Simulation summary

r2SCAN-L run on SnC9Si2 (space group P-4m2), +2.4% uniaxial strain parallel to [110] finished: density of states within about 0.4 eV of the Fermi level = 0.035 states/eV per atom
GGA-PBEsol run on hexagonal LiO, -0.75% uniaxial strain parallel to [1-100] (remark: doubtful) finished: hole mass (harmonic mean over directions) = 2.656 m_e
rVV10 run on C18H14O2Se2 (space group P-1) (remark: without LO-TO splitting) finished: highest zone-center phonon frequency = 3104 cm⁻¹
r²SCAN run on ordered GaAs0.4Sb0.6 (space group R3m), under biaxial strain of +1.5% in the (0001) plane, other dimensions fixed finished: mean distance to the nearest neighbour = 2.557 Å, shortest distance from Sb to its first shell of neighbours = 2.635 Å, longest distance from Sb to its first shell of neighbours = 2.672 Å
EAM (force field) run on AlCu3Pt4 (space group I4/mmm), under biaxial strain of +2% in the (001) plane, other dimensions fixed (remark: doubtful: it relaxed to a cell whose proportions differ from the given one's by over 8%) finished: energy relative to the unstrained cell = 13.76 meV/atom, mean in-plane stress, positive in tension = 7.957 GPa
HSE06+D3 run on LiO2Br (space group P42/ncm), -2.4% isotropic strain within the (001) plane finished: lattice constant a = 4.722 Å, lattice constant c = 10.17 Å, density = 3.481 g/cm³, mean distance to the nearest neighbour = 1.787 Å, shortest distance from Li to its first shell of neighbours = 1.959 Å, longest distance from Li to its first shell of neighbours = 1.959 Å
PET-OMat-S (machine-learned potential) run on RhFeSrAs2 (space group C2) finished: formation energy = -0.68 eV per atom
GGA-PBEsol run on Pd6MnZn (space group P4/mmm) finished: density of states within about 0.2 eV of the Fermi level = 1.015 states/eV per atom, spin polarisation near the Fermi level = -1.56 %, largest spin moment on one atom = 3.704 μB